Computed values

Compound, Space group, System, Method, Computed band-gap energy [eV]
GaAlB3N5, R3m, under an applied pressure of 5 GPa, HSE06, 3.64
AgBiF4, I4_1/amd, +2.4% biaxial strain parallel to (001), CAM-B3LYP, 8.18
Mg2Al2S3Te2, P-3m1, under an applied pressure of 3 GPa, TASK, 3.39
RbNa2BN2, I4/mmm, keeping the KNa2BN2 lattice, DD-r2SCANH, 4.86
Ti2WB6, R-3m, -, HISS, 0.00
B2PSb, R3m, -1% uniaxial strain parallel to [11-20], M06-SX, 0.76
MgCdSi2P4, I-4, -2.4% biaxial strain parallel to (001), HISS, 2.66
AgCuSc2Se4, I-42m, -, evGW0@r2SCAN, 2.53
In3GaAl2As6, P-4m2, -, r²SCAN, 0.87
TiOs2Si, Fm-3m, -, PBEsol, 0.00
Ga2In2Te5Se, Cm, -, r2SCAN+D4+SOC, 0.59
ZrPdAuSn, F-43m, -, HSE12s, 0.00